DFT results

We ran hybrid DFT (HSE06) on the Ta_Sb defect in stibnite antimony(III) sulfide (Wyckoff position 4c, coordinated by 5 S at an average distance of 2.70 Å) (remark: a lower state may be missing; spin-orbit coupling matters here, and is left out; less sure for a partly filled d or f shell; a charge may not be stable) and found that its transition level above valence band (-1/-2) is 1.65 eV and its transition level below conduction band (-1/-2) is 0.19 eV.
We ran DD-PBE0 on r2SCAN geometries on an extra Y atom in amorphous silicon oxycarbide with 9% C and no H (mean over cells' lowest sites) (remark: not checked against measurements; the glass is a bond-switching model; a charge between them is left out, as it didn't stay on the guest) and found that its transition level above valence band (+3/+1) is 3.54 eV.
We ran HISS on Ni on Hf's site in HfSiO4 [I41/amd] (net spin 3 μB at charge +1 and 2 μB at charge 0) (remark: this method missed its lab check) and found that its transition level above valence band (+1/0) is 1.17 eV and its transition level below conduction band (+1/0) is 7.03 eV.
We ran DD-r2SCAN on the N_O-Ti_Mg associate in magnesium monoxide (MgO) (ground-state structure at each charge state q) (remark: not checked against measurements) and found that its transition level above valence band (+1/0) is 4.92 eV, its pressure coefficient of the transition level's height above the valence band (+1/0) is 10 meV/GPa and its pressure coefficient of the transition level's depth below the conduction band (+1/0) is 55 meV/GPa.
When the Mg_Al-Zr_Al associate in aluminium nitride (AlN) (ground-state structure at each charge state q) is calculated with DD-r2SCAN (remark: not checked against measurements), the transition level above valence band (0/-1) is 5.57 eV, the pressure coefficient of the transition level's height above the valence band (0/-1) is 10 meV/GPa and the pressure coefficient of the transition level's depth below the conduction band (0/-1) is 33 meV/GPa.
We ran HISS on the Cr_Zn defect in zinc blende ZnS (net magnetization 3 μB (q = +1), 4 μB (q = 0)) (remark: this method missed its lab check) and found that its transition level above valence band (+1/0) is 0.80 eV and its transition level below conduction band (+1/0) is 3.12 eV. In the lab, ZnS (phase not stated) shows a defect level above the valence band of 1 eV (for Cr, single donor (0/+)).
We ran hybrid DFT (HSE06) on the Si_Hf-Si_Hf associate in m-hafnium dioxide (net magnetization 0 μB (q = 0), 1 μB (q = -1)) (remark: one charge is never the lowest (negative U)) and found that its transition level above valence band (0/-1) is 4.90 eV and its transition level below conduction band (0/-1) is 0.82 eV.
We ran hybrid DFT (HSE06) on the Ca_Y defect in trigonal yttrium oxide fluoride (remark: the host's gap may be too narrow; not checked against measurements) and found that its transition level above valence band (+1/-1) is 1.35 eV and its transition level below conduction band (+1/-1) is 5.29 eV.